First-principles data

When tetragonal KTl2TaSe4 [I-42m, #121] (constrained to the RbTl2TaSe4 lattice) is calculated with r2SCAN, the harmonic mean of the directional hole effective masses is 0.625 m₀, the shear modulus (VRH average) is 4.84 GPa, the Young's modulus E in the Hill approximation is 13.24 GPa, the stiffness matrix element C11 is 46.83 GPa and the stiffness matrix element C12 is 6.45 GPa.

When monoclinic Ca3V2O8 [C2/m, #12] (-1.5% strain applied along the [010] axis) is calculated with PBEsol, the harmonic mean of the directional hole effective masses is 2.281 m₀, the energy relative to the unstrained structure is 1.080 meV atom⁻¹ and the uniaxial stress (tension positive) is -1.728 GPa.

We ran TM on trigonal BiAs5Se6Te3 [P3m1, #156] and found that its harmonic mean of the directional hole effective masses is 0.401 m₀.

When triclinic Zn3PbHg2S6 [P1, #1] is calculated with r2SCAN (remark: doubtful), the harmonic mean of the directional hole effective masses is 1.249 m₀.

We ran r2SCAN on InSbSe2 [C2/m] and found that its harmonic mean of the directional hole effective masses is 0.332 m₀.

We ran r2SCAN+D3(BJ) on triclinic C20H10Cl8O4 [P-1, #2] and found that its harmonic mean of the directional hole effective masses is 2.610 m₀.

We ran SCAN+rVV10 on trigonal In2GeCl6 [P-3m1, #164] and found that its harmonic mean of the directional hole effective masses is 1.024 m₀.

We ran r2SCAN+D3(BJ) on monoclinic TeAsI [C2/m, #12] and found that its harmonic mean of the directional hole effective masses is 1.099 m₀, its shear modulus (VRH average) is 9.57 GPa, its Young's modulus E in the Hill approximation is 25.01 GPa, its energy per atom referenced to the P3m1 structure is 0.03 meV atom⁻¹ and its isotropic Poisson ratio (VRH) is 0.306.

When AgLiWO4 [C2] (C2 order) is calculated with EV93, the harmonic mean of the directional hole effective masses is 4.242 m₀.

When tetragonal KNaTl2Cl8 [I-4, #82] (-1% strain applied along the [100] axis) is calculated with PBEsol+D3(BJ) (remark: doubtful), the harmonic mean of the directional hole effective masses is 2.408 m₀.

We ran WC on orthorhombic BiSbOSe2 [Cmc21, #36] and found that its harmonic mean of the directional hole effective masses is 0.484 m₀.

When monoclinic C6N6O3 [P21, #4] (+0.75% (001) biaxial strain) is calculated with r2SCAN+D3(BJ) (remark: doubtful), the harmonic mean of the directional hole effective masses is 6.367 m₀.